Simulation summary

MgC2 (P42/mnm) / r²SCAN / main component Vzz of the EFG tensor at Mg -4.81 ×10²¹ V/m² / magnesium electric field gradient (EFG) asymmetry parameter 0.44 / size of the Mg NMR quadrupolar coupling CQ 23.1 MHz / highest-frequency Mg NQR line 6.70 MHz / main component Vzz of the EFG tensor at C -6.80 ×10²¹ V/m² / carbon electric field gradient (EFG) asymmetry parameter 0.04
Pd2Ag2Bi (C2/m) / r²SCAN / main component Vzz of the EFG tensor at Bi 25.9 ×10²¹ V/m² / bismuth electric field gradient (EFG) asymmetry parameter 0.35 / size of the Bi NMR quadrupolar coupling CQ 265 MHz / highest-frequency Bi NQR line 43.7 MHz